We ran DFT-HSE06 on molybdenum diphosphide (MoP$_2$) [Cmc2$_1$, orthorhombic] (under uniaxial strain of -1.5% in the [100] direction, other dimensions fixed) and found that its electronic DOS in a window of about ±0.2 eV centered on the Fermi energy is 0.105 states/eV per atom. When Al$_2$NP [Pmn2$_1$, orthorhombic] (biaxially strained by +3% in the (001) plane, cell otherwise fixed) is calculated with DFT-r2SCAN, the calculated smallest valence-to-conduction band gap at the same k-point is 0.564 eV. When Ag$_2$CuAsO$_4$ [P1, triclinic] is calculated with DFT-PBEsol, the lattice parameter a is 4.993 Å, the lattice parameter b is 5.000 Å, the cell length c is 5.227 Å, the volumetric mass density is 6.585 g cm⁻³ and the mean NN distance is 1.895 Å. When BaAgO$_4$ [P$\bar{1}$, triclinic] is calculated with LDA+U, the mean atomic volume is 14.8 Å³/atom.